Simulation summary

Task: estimate the RPBE-D3//r²SCAN+rVV10 result for dicobalt hexacarbonyl tert-butylacetylene adsorbed on bare α-Al2O3(0001) (associative (non-dissociative) adsorption at 0.73 nm⁻²) (remark: not checked against measurements; a bond of the surface opens).
Answer: adsorption energy (negative if bound) -1.59 eV